{"compound": "CsIn(HPO4)2", "space_group": "P-1, #2", "method": "DFT-HSE06", "calculated Eg [eV]": 6.08}
{"compound": "Cs3Bi", "space_group": "Fm-3m", "method": "DFT-HSE06", "calculated Eg [eV]": 0.96, "expt.": "band gap 0.55 eV (β)"}
{"compound": "Sc4NSe2S", "space_group": "P2/m", "method": "DFT-r2SCAN", "calculated Eg [eV]": 0.00}
{"compound": "TlNiPaS3", "space_group": "Cmcm, #63", "method": "DFT-HSE06", "calculated Eg [eV]": 1.41}
{"compound": "Y6Ge3SeS2", "space_group": "C2/m, #12", "method": "DFT-r2SCAN", "calculated Eg [eV]": 0.00}
{"compound": "LiCuPa2S5", "space_group": "Cmc21", "method": "DFT-HSE06", "calculated Eg [eV]": 0.65}
{"compound": "NiInZrSe3", "space_group": "P21/m", "method": "DFT-r2SCAN", "calculated Eg [eV]": 0.00}
{"compound": "FeZrCl6", "space_group": "C2/c, #15", "method": "DFT-HSE06", "calculated Eg [eV]": 3.27}